r²SCAN run on BaSrInAsO₆ in F4̄3m finished: formation energy from the elements = -2.28 eV/atom
MACE-MPA-0 (machine-learned potential) run on LiScIrP in F-43m finished: formation energy from the elements = -0.67 eV/atom